{"formula": "Ba₄IrBr₄", "sg": "C2/m", "xc": "r2SCAN+rVV10", "permittivity at 633 nm (ε1)": 6.0, "permittivity at 633 nm (ε2)": 1.1}
{"formula": "β-silver(I) selenide", "xc": "r²SCAN", "states at the Fermi level per eV per atom of its element (Ag 4d)": 0.007, "states at the Fermi level per eV per atom of its element (Se 4p)": 0.035}
{"formula": "SrRuIrAs₂", "sg": "I4̄m2", "xc": "r²SCAN", "mean interband ε2 from 800 to 2500 nm": 12}
{"formula": "Ni₂AuSe₄", "sg": "P1̄", "xc": "r²SCAN", "states at the Fermi level [per eV per atom]": 0.59}
{"formula": "ZrTi₅Al₃", "sg": "P6₃/mcm", "xc": "r²SCAN", "largest spin moment within a sphere [μB]": 0.61, "best other order less best altermagnet [meV per magnetic atom]": -4.7}
{"formula": "Ba2In4GaGe3", "sg": "P-4m2", "xc": "r²SCAN", "mean interband ε2 from 800 to 2500 nm": 27}
{"formula": "Sc₂N", "sg": "P6₃mc", "xc": "r²SCAN", "net moment [μB per atom]": 0.00}
{"formula": "SrMnCl₄", "sg": "I4₁/amd", "xc": "r2SCAN+U+rVV10", "mean Bader charge (Sr) [e]": 1.66, "mean Bader charge (Mn) [e]": 1.42, "mean Bader charge (Cl) [e]": -0.77}